[DFT-r2SCAN] MgAuGa2 [Cmcm, No. 63]: DOS(E_F) (with SOC) = 0.28 per eV per atom
[DFT-r2SCAN] Ce3PbSn6 [Cmmm, No. 65]: DOS(E_F) (with SOC) = 0.66 per eV per atom
[DFT-r2SCAN] Ca2Pt3AuZn4 [P-4m2, No. 115]: DOS(E_F) (with SOC) = 0.33 per eV per atom
[r²SCAN+rVV10] Bi (bismuth) [Cmmm, No. 65]: DOS(E_F) (with SOC) = 0.50 per eV per atom
[DFT-r2SCAN] CaMg2Au [Cmcm, No. 63]: DOS(E_F) (with SOC) = 0.45 per eV per atom
[DFT-r2SCAN] Pd9Sb2Te [P4/mmm, No. 123]: DOS(E_F) (with SOC) = 0.72 per eV per atom
[DFT-r2SCAN] SnAs2Se4 [Cmcm]: DOS(E_F) (with SOC) = 0.007 per eV per atom
[DFT-r2SCAN] Ba3Pt3Zn [Cmcm, No. 63]: DOS(E_F) (with SOC) = 0.54 per eV per atom
[DFT-r2SCAN] CuAg2Au [P4mm, No. 99]: DOS(E_F) (with SOC) = 0.27 per eV per atom
[DFT-r2SCAN] HfPd9Ga2 [P4/mmm]: DOS(E_F) (with SOC) = 0.56 per eV per atom
[DFT-r2SCAN] Y3PtGa3Ge2 [P-62m, No. 189]: DOS(E_F) (with SOC) = 0.38 per eV per atom
[DFT-r2SCAN] HfZr4Ge4 [P41212, No. 92]: DOS(E_F) (with SOC) = 0.60 per eV per atom
[r²SCAN+rVV10] ZrTe2 (zirconium ditelluride) [R-3m, No. 166]: DOS(E_F) (with SOC) = 0.23 per eV per atom
[r²SCAN+rVV10] NaYbSe2 [P63/mmc]: DOS(E_F) (with SOC) = 0.75 per eV per atom
[DFT-r2SCAN] BaSrCu3AmO7 [Pmm2, No. 25]: DOS(E_F) (with SOC) = 0.36 per eV per atom
[DFT-r2SCAN] Ag2Au5Al3 [C2/c]: DOS(E_F) (with SOC) = 0.22 per eV per atom
[DFT-r2SCAN] AuZn8 [I4/mmm, No. 139]: DOS(E_F) (with SOC) = 0.30 per eV per atom
[r²SCAN+rVV10] MnVTe4 [P2/m, No. 10]: DOS(E_F) (with SOC) = 0.35 per eV per atom
[DFT-r2SCAN] MoMnPt14 [P4/mmm]: DOS(E_F) (with SOC) = 1.05 per eV per atom
[DFT-r2SCAN] ScZrIr [Pnma, No. 62]: DOS(E_F) (with SOC) = 0.91 per eV per atom, E_coh (SOC) = 6.17 eV atom⁻¹
[DFT-r2SCAN] CoPt6Zn5 [Immm, No. 71]: DOS(E_F) (with SOC) = 0.30 per eV per atom, E_coh (SOC) = 4.08 eV atom⁻¹
[DFT-r2SCAN] PtGaAl [F-43m, No. 216]: DOS(E_F) (with SOC) = 0.37 per eV per atom
[DFT-r2SCAN] LiLuSn [P63mc]: DOS(E_F) (with SOC) = 0.17 per eV per atom
[DFT-r2SCAN] HfFe8Al3 [P3m1, No. 156]: DOS(E_F) (with SOC) = 0.49 per eV per atom, E_coh (SOC) = 4.59 eV atom⁻¹
[DFT-r2SCAN] Sc3RhPd2Sn3 [P-62m, No. 189]: DOS(E_F) (with SOC) = 0.30 per eV per atom
[DFT-r2SCAN] MgRuPtSn [Pmmm, No. 47]: DOS(E_F) (with SOC) = 0.33 per eV per atom
[DFT-r2SCAN] YMgAu4Al2 [R-3m, No. 166]: DOS(E_F) (with SOC) = 0.35 per eV per atom
[DFT-r2SCAN] Zr8Co2IrCu [C222, No. 21]: DOS(E_F) (with SOC) = 1.02 per eV per atom, E_coh (SOC) = 5.64 eV atom⁻¹
[r²SCAN+rVV10] La6As3Te2Se [C2/m]: DOS(E_F) (with SOC) = 0.42 per eV per atom
[r²SCAN+rVV10] AgCdSb [F-43m]: DOS(E_F) (with SOC) = 0.29 per eV per atom
[DFT-r2SCAN] Au3Sb2 [Ibam, No. 72]: DOS(E_F) (with SOC) = 0.42 per eV per atom
[DFT-r2SCAN] IrZn5 [Cmmm, No. 65]: DOS(E_F) (with SOC) = 0.28 per eV per atom, E_coh (SOC) = 2.45 eV atom⁻¹